When antiperovskite Y3TlC is calculated with PET-OMat-S (machine-learned potential), the formation energy is -0.5 eV/atom.
When orthorhombic Ag4Pt3 in Imm2 is calculated with PBEsol, the formation energy is 0.0 eV/atom.